Simulation summary

orthorhombic Zr2CrTi2Mn intermetallic (Cmcm) was studied in DFT (r2SCAN) (remark: doubtful: it includes the strain energy of another functional's geometry), where its E_f equals 0.1 eV atom⁻¹.

Within hybrid DFT (HSE06), K2AuBi (Cmcm) is found to have a computed largest energy gap near the Fermi level of 1.420 eV and a computed gap between the highest occupied and lowest unoccupied levels of 1.420 eV.

Within HSE03, a two-dimensional crystal of monoclinic Hf3TiS4Se4 (Cm) (1 monolayer) is found to have an electron band mass of 0.47 m0.

an orthorhombic YInO3(1 0 0) slab (11.6 Å thin film) was studied in r2SCAN+rVV10, where its VBM depth below vacuum equals 6.1 eV.